DFT results

β-sodium disulfide, initial space group P63/mmc by PBE+D3(BJ) → calculated smallest direct gap 1.230 eV
Bi2S2Se (space group P-3m1) by LAK → calculated smallest direct gap 1.080 eV
SrCaSi (space group Pnma), under biaxial strain of +1% in the (001) plane by r2SCAN meta-GGA → calculated smallest direct gap 0.736 eV
ordered MgSn0.5Ge0.5O3 (space group R3), cell parameters taken from Mg2TiGeO6 by HSE06 hybrid DFT → calculated smallest direct gap 5.240 eV
ScTaO4 (scandium tantalate) (space group C2/c) by HSE03 → calculated smallest direct gap 5.257 eV
W2SeTe3 (space group P3m1), -4.5% uniaxial strain along [1-100], other dimensions held by DFT-LDA → calculated smallest direct gap 1.013 eV
Cd6S2SeTe3 (space group Cm) by DFT-LDA → calculated smallest direct gap 0.393 eV
Ca2VN3 (space group C2/c), at 6 GPa by DFT (PBE) → calculated smallest direct gap 1.878 eV
Pb2ZrTiO6 (space group P4/mmm), at 12 GPa by HSE06 hybrid DFT → calculated smallest direct gap 2.792 eV
Si3GeN4SeO (space group P1), under biaxial strain of +0.75% in the (100) plane by DFT (PBEsol) → calculated smallest direct gap 3.541 eV
ordered Ga0.4Al0.6Sb (space group I-4m2), 6 GPa by DFT (PBE) → calculated smallest direct gap 0.817 eV
ordered In0.5Ga0.5Se, nanosheet by HSE06@PBE → calculated smallest direct gap 2.526 eV